[r2SCAN] orthorhombic MnPd14Te [Amm2]: nearest neighbours (Mn–Pd) = 2.72 Å, nearest neighbours (Pd–Pd) = 2.72 Å, nearest neighbours (Pd–Te) = 2.72 Å